We ran PBEsol on MgInSnAs in P4mm and found that its computed E_gap is 0.00 eV.

When ZnY₂Pd₃ in P4/mmm, #123 (-2% equibiaxial strain in (001)) is calculated with HSE06, the computed E_gap is 0.00 eV.

When Sr₈InN₄ in R3̄m, #166 is calculated with BLYP, the computed E_gap is 0.00 eV.

We ran SCAN+rVV10 on RhCoAl₂ in Fm3̄m, #225 and found that its computed E_gap is 0.00 eV.